{"formula": "AgTaSb2Te6", "sg": "P-3m1", "xc": "r²SCAN+rVV10", "mass density [g/cc]": 7.24, "formation energy with respect to competing phases [meV atom⁻¹]": 80, "cohesive energy [eV/atom]": 3.34, "electronic density of states at the Fermi level N(EF) [per eV per atom]": 0.34}
{"formula": "NaMoRe2O6 (sodium molybdenum rhenium oxide)", "sg": "P1", "xc": "r²SCAN", "calculated band gap Eg [eV]": 0.69}
{"formula": "BeCN2", "sg": "Pnma", "xc": "r²SCAN", "E_form [eV/atom]": -0.55}
{"formula": "TaSi (tantalum silicide)", "sg": "P-6m2", "xc": "r²SCAN", "mass density [g/cc]": 10.95, "formation energy with respect to competing phases [meV atom⁻¹]": 326, "cohesive energy [eV/atom]": 6.57, "electronic density of states at the Fermi level N(EF) [per eV per atom]": 0.37}